Simulation summary

* Pr₂MgGe₂ [P4/mbm, tetragonal]: r2SCAN EFG tensor eigenvalue Vzz for Mg -0.33 ×10²¹ V/m², EFG asymmetry parameter η at the Mg site 0.00, absolute value of eQV_zz/h at the magnesium nucleus 1.59 MHz, highest Mg NQR frequency 0.476 MHz, EFG tensor eigenvalue Vzz for Ge -8.92 ×10²¹ V/m², EFG asymmetry parameter η at the Ge site 0.93